First-principles data

Q: What does r2SCAN give for an O atom (bonded to 2 In and 1 Ga; 3.65 Å from the defect) at an O vacancy (charge 0; the missing O was bonded to 1 In and 3 Zn; nearest metals Zn at 1.8 Å, In at 1.9 Å, Zn at 2.3 Å and Zn at 2.7 Å) in low-density a-InGaZnO4 model with ρ = 5.24 g·cm⁻³ (remark: such values missed their lab check; a learned potential made the glass)?
A: The electric quadrupole coupling constant C_Q of the O-17 nucleus is 5.22 MHz and the EFG asymmetry parameter η is 0.13.